DFT results

With r²SCAN+rVV10, we obtain for tetragonal HfO2:Y,P (P42/nmc, 9.38% Y and 9.38% P relative to all cations) (zero stress, one Hf26Y3P3O64 special quasirandom structure (SQS)) (remark: the tetragonal cell is distorted, and is tetragonal only on average) a volume per cation site of 33.44 Å^3. Calculations on zinc blende Al0.75Sc0.25N with compensating cation and N vacancies on 4.17% and 4.17% of their respective sites (zero stress, one Al34Sc12N46 special quasirandom structure (SQS)) with r²SCAN+rVV10 yield a volume per cation site of 22.36 Å^3. With r²SCAN+rVV10, we obtain for wurtzite GaN with Lu on 8.33% of the cation sites ((0001) film at +1% biaxial strain, one quasi-random Ga44Lu4N48 cell, uniform polarization reversal through the layered hexagonal structure) a V/N_cation at the transition state of 22.70 Å^3, a c/a (TS) of 1.523 and a calculated VBM–CBM gap (at the transition state) of 2.09 eV. Calculations on polar orthorhombic (Pca21) Hf0.5Zr0.5O2 with La on 12.5% of the cation sites and compensating vacancies on 3.12% of the O sites ((111) film at 0% biaxial strain, one quasi-random Hf14Zr14La4O62 cell) with r²SCAN+rVV10 yield a volume per cation site of 34.94 Å^3, a mean polar off-site displacement of the anion sublattice from fluorite of 0.220 Å and an average in-plane normal stress, (σ1 + σ2)/2, tension positive of 0.7 GPa. Calculations on Hf-substituted wurtzite ZnO (cation-site fraction 4.17%) with compensating cation vacancies (cation-site fraction 4.17%) (zero stress, one Zn44Hf2O48 special quasirandom structure (SQS)) with r²SCAN+rVV10 yield a volume per cation site of 23.43 Å^3, a c/a of 1.580 and a mean u parameter of 0.3878. With r²SCAN+rVV10, we obtain for Hf0.5Zr0.5O2 in the tetragonal P42/nmc structure with Gd replacing 6.25% of the cations, charge-balanced by vacancies on 1.56% of the O sites (epitaxially strained to the (111) plane of the polar phase at -1% biaxial strain, in its own lowest-energy orientation, single Hf15Zr15Gd2O63 SQS) a volume per cation site of 33.57 Å^3 and an average in-plane normal stress, (σ1 + σ2)/2, tension positive of -0.9 GPa. Calculations on t-phase HfO2 (space group P42/nmc) with 3.12 cation% Ce (zero stress, one Hf31CeO64 special quasirandom structure (SQS)) with r²SCAN+rVV10 yield a volume per cation site of 33.18 Å^3. With r²SCAN+rVV10, we obtain for non-polar orthorhombic (Pbcn) HfO2 with Ca on 3.12% of the cation sites, compensating vacancies on 1.56% of the O sites and uncompensated vacancies on 1.56% of the O sites (stress-free, one quasi-random Hf31CaO62 cell) a volume per cation site of 36.33 Å^3. With r²SCAN+rVV10, we obtain for vacancy-compensated Be-doped Pca2₁ ZrO2, Be on 6.25% of cation sites and vacancies on 3.12% of O sites (stress-free, single Zr30Be2O62 special quasirandom structure, collective polarization reversal through the Pbcm intermediate with oxygen crossing the cation planes) a V/N_cation at the transition state of 33.24 Å^3 and a calculated VBM–CBM gap (at the transition state) of 3.70 eV. With r²SCAN+rVV10, we obtain for antipolar orthorhombic (Pbca) Hf0.5Zr0.5O2 with In on 12.5% of the cation sites and Ta on 12.5% of the cation sites (stress-free, one quasi-random Hf12Zr12In4Ta4O64 cell) a volume per cation site of 33.08 Å^3. Calculations on AlN (wurtzite), Ca content 8.33% and Hf content 8.33% of cation sites ((0001) epitaxial film, 0% biaxial strain, alloy modeled by one Al40Ca4Hf4N48 SQS) with r²SCAN+rVV10 yield a volume per cation site of 22.40 Å^3, a c/a of 1.575, a mean u parameter of 0.3866 and an average in-plane normal stress, (σ1 + σ2)/2, tension positive of 0.0 GPa. With r²SCAN+rVV10, we obtain for tetragonal (P42/nmc) Hf0.5Zr0.5O2 with Be on 3.12% of the cation sites and compensating vacancies on 1.56% of the O sites (clamped to the polar phase's (111) plane at 0% biaxial strain, in its own lowest orientation, one quasi-random Zr16Hf15BeO63 cell) (remark: the tetragonal cell is distorted, and is tetragonal only on average) a volume per cation site of 33.23 Å^3 and an average in-plane normal stress, (σ1 + σ2)/2, tension positive of -0.1 GPa. Calculations on wurtzite Al0.75Sc0.25N with Ga on 50% of the cation sites (stress-free, one quasi-random Ga24Sc12Al12N48 cell, uniform polarization reversal through the layered hexagonal structure) with r²SCAN+rVV10 yield a V/N_cation at the transition state of 22.43 Å^3, a c/a (TS) of 1.309 and a calculated VBM–CBM gap (at the transition state) of 2.43 eV. Calculations on wurtzite AlN with Ga on 16.7% of the cation sites (stress-free, one quasi-random Al40Ga8N48 cell) with r²SCAN+rVV10 yield a volume per cation site of 21.06 Å^3, a c/a of 1.609 and a mean u parameter of 0.3804. Calculations on B1-phase AlN with Y occupying 8.33% of cation sites (zero stress, one Al44Y4N48 special quasirandom structure (SQS)) with r²SCAN+rVV10 yield a volume per cation site of 17.64 Å^3. With r²SCAN+rVV10, we obtain for wurtzite AlN with Zn on 25% of the cation sites and W on 8.33% of the cation sites (stress-free, one quasi-random Al32Zn12W4N48 cell, lowest unconstrained path found for polarization reversal in 48 formula units) a V/N_cation at the transition state of 22.61 Å^3, a c/a (TS) of 1.621 and a calculated VBM–CBM gap (at the transition state) of 0.38 eV. Calculations on tetragonal (P42/nmc) ZrO2 with uncompensated vacancies on 1.56% of the O sites (clamped to the polar phase's (111) plane at 0% biaxial strain, in its own lowest orientation, Zr32O63 cell) with r²SCAN+rVV10 yield a volume per cation site of 33.59 Å^3 and an average in-plane normal stress, (σ1 + σ2)/2, tension positive of 0.4 GPa. With r²SCAN+rVV10, we obtain for HfO2 (Pca2₁) doped with Si at 6.25% of the cation sublattice ((001)-oriented film at -2% epitaxial strain, biaxial, one Hf30Si2O64 special quasirandom structure, uniform switching in which polar layers become spacers and vice versa) a V/N_cation at the transition state of 32.01 Å^3 and a calculated VBM–CBM gap (at the transition state) of 5.09 eV. With r²SCAN+rVV10, we obtain for w-GaN:Gd with Gd at 8.33% of cation sites (ε = +2% (biaxial), (0001) film, Ga44Gd4N48 SQS supercell, collective wurtzite-to-wurtzite inversion via the layered-hexagonal geometry) (remark: 4f levels left out) a V/N_cation at the transition state of 23.14 Å^3, a c/a (TS) of 1.488 and a calculated VBM–CBM gap (at the transition state) of 1.91 eV. Calculations on zinc and zirconium co-doped AlN, rocksalt phase, at 25% and 25% of the cation sites, respectively (zero stress, one Al24Zn12Zr12N48 special quasirandom structure (SQS)) with r²SCAN+rVV10 yield a volume per cation site of 19.78 Å^3. Calculations on layered hexagonal (held flat) GaN with Er on 41.7% of the cation sites (stress-free, one quasi-random Ga28Er20N48 cell) with r²SCAN+rVV10 yield a volume per cation site of 26.69 Å^3 and a c/a of 1.320. Calculations on HfO2 (Pbcn, SG 60) with cadmium at 9.38% of cation sites, charge neutrality being kept by oxygen vacancies at 4.69% of oxygen sites (zero stress, one Hf29Cd3O61 special quasirandom structure (SQS)) with r²SCAN+rVV10 yield a volume per cation site of 36.69 Å^3. With r²SCAN+rVV10, we obtain for Ca-doped antipolar orthorhombic Pbca HfO2 with 3.12% Ca on the cation sites and 1.56% charge-compensating O vacancies on the O sites (epitaxially strained to the (001) plane of the polar phase at -3% biaxial strain, in its own lowest-energy orientation, single Hf31CaO63 SQS) a volume per cation site of 32.61 Å^3 and an average in-plane normal stress, (σ1 + σ2)/2, tension positive of -4.3 GPa. With r²SCAN+rVV10, we obtain for w-GaN:La with La at 33.3% of cation sites ((0001) epitaxial film, -1% biaxial strain, alloy modeled by one Ga32La16N48 SQS) a volume per cation site of 27.84 Å^3, a c/a of 1.640, a mean u parameter of 0.3759 and an average in-plane normal stress, (σ1 + σ2)/2, tension positive of -1.9 GPa. With r²SCAN+rVV10, we obtain for w-Ga0.75Sc0.25N:In with In at 16.7% of cation sites (stress-free, single Ga28Sc12In8N48 special quasirandom structure, lowest-barrier path found without constraints for polarization reversal in 48 formula units) a V/N_cation at the transition state of 25.77 Å^3, a c/a (TS) of 1.593 and a calculated VBM–CBM gap (at the transition state) of 2.00 eV. With r²SCAN+rVV10, we obtain for Lu-doped antipolar orthorhombic Pbca HfO2 with 18.8% Lu on the cation sites and 4.69% charge-compensating O vacancies on the O sites (zero stress, one Hf26Lu6O61 special quasirandom structure (SQS)) a volume per cation site of 33.52 Å^3. With r²SCAN+rVV10, we obtain for cation–anion co-doped tetragonal ZrO2 (P42/nmc) with Nb on 6.25% of cation sites and N on 3.12% of anion sites (zero stress, one Zr30Nb2O62N2 special quasirandom structure (SQS)) a volume per cation site of 33.60 Å^3. Calculations on Pca2_1 HfO2:Mo with 6.25% Mo and 3.12% charge-compensating vacancies, both on the cation sublattice (zero stress, single Hf29Mo2O64 SQS cell, homogeneous polarization switching with polar and spacer layers interchanged) with r²SCAN+rVV10 (remark: another path to the same state is lower) yield a V/N_cation at the transition state of 35.03 Å^3 and a calculated VBM–CBM gap (at the transition state) of 2.30 eV. Calculations on ZnO (wurtzite), Li content 8.33% and Ga content 8.33% of cation sites (zero external stress, single Zn40Li4Ga4O48 SQS cell, concerted ferroelectric switching via layered hexagonal geometry) with r²SCAN+rVV10 yield a V/N_cation at the transition state of 22.11 Å^3, a c/a (TS) of 1.305 and a calculated VBM–CBM gap (at the transition state) of 1.28 eV. With r²SCAN+rVV10, we obtain for wurtzite-type GaN substituted with beryllium on 12.5% of the cation sites and compensating nitrogen vacancies on 4.17% of the nitrogen sites (zero stress, one Ga42Be6N46 special quasirandom structure (SQS)) a volume per cation site of 22.06 Å^3, a c/a of 1.627 and a mean u parameter of 0.3765. Calculations on Hf0.5Zr0.5O2 in the tetragonal P42/nmc structure with Cd replacing 9.38% of the cations, charge-balanced by vacancies on 4.69% of the O sites (zero stress, one Zr15Hf14Cd3O61 special quasirandom structure (SQS)) with r²SCAN+rVV10 (remark: the tetragonal cell is distorted, and is tetragonal only on average) yield a volume per cation site of 33.40 Å^3. Calculations on orthorhombic Pca2₁ HfO2 (polar-phase (001) in-plane lattice, ε∥ = -2%, this phase in its lowest-energy epitaxial orientation) with r²SCAN+rVV10 yield a volume per cation site of 33.08 Å^3 and an average in-plane normal stress, (σ1 + σ2)/2, tension positive of -0.5 GPa.